{"formula": "tetragonal GeO", "sg": "P4/nmm", "xc": "r2SCAN+rVV10", "density [g/cm³]": 5.415, "mean distance to the nearest neighbour [Å]": 2.054, "lattice constant a [Å]": 3.554, "lattice constant c [Å]": 4.302, "mean distance from the Ge site to its 4 nearest neighbours [Å]": 2.054}